First-principles data

HSE06 hybrid DFT gives a Mn substitutional on Si in zincblende Si₀.₅Ge₀.₅ in F4̄3m (an ordered alloy, charge -1, spin 2, about Cs symmetry, nucleus: Mn with 4 Ge at 2.46 to 2.52 Å, part of the defect and with the most spin) (remark: transition-metal guests' couplings missed their lab check; may be spin-contaminated; the orbital term is left out, and may be large) a ⁵⁵Mn principal hyperfine coupling constant of smallest magnitude of -38.3 MHz, a manganese-55 hyperfine tensor eigenvalue with the second-largest absolute value of -42.9 MHz, a ⁵⁵Mn principal hyperfine coupling constant (largest in magnitude) of -71.1 MHz and a core contribution to the isotropic hyperfine coupling A_iso(⁵⁵Mn) of -264 MHz.